InBiPBr, freestanding sheet, +1% biaxial strain in its plane by PBEsol (remark: without LO-TO splitting) => highest optical phonon frequency at Γ 248 1/cm
Y4As2Te3 (space group P-6m2) by MACE-MPA-0+D3(BJ) (machine-learned potential) (remark: without LO-TO splitting) => highest optical phonon frequency at Γ 212 1/cm
NaInBr4 (space group P3m1) by PBE+D3(BJ) (remark: without LO-TO splitting) => highest optical phonon frequency at Γ 179 1/cm
bismuth(III) telluride (Bi2Te3), freestanding sheet, -1% biaxial strain in its plane by SevenNet-l3i5 (machine-learned potential) (remark: without LO-TO splitting) => highest optical phonon frequency at Γ 141 1/cm
lanthanum scandate (LaScO3) (space group P3m1) by PBEsol (remark: without LO-TO splitting) => highest optical phonon frequency at Γ 576 1/cm
TiPb2C3 (space group P3m1) by MACE-MPA-0 (machine-learned potential) (remark: without LO-TO splitting) => highest optical phonon frequency at Γ 1067 1/cm
Sn2GeSiO8 (space group Pm) by SevenNet-0+D3(BJ) (machine-learned potential) (remark: without LO-TO splitting) => highest optical phonon frequency at Γ 832 1/cm
CaTiO2Te (space group P3m1), +4.5% shear strain between [0001] and [1-100] by SevenNet-0 (machine-learned potential) (remark: without LO-TO splitting) => highest optical phonon frequency at Γ 528 1/cm